DFT results

DFT (r2SCAN) predicts that tetragonal Ir2FeMo [P4/mmm, tetragonal] has a lowest zone-center optical phonon frequency (negative if imaginary) of 94.49 cm-1.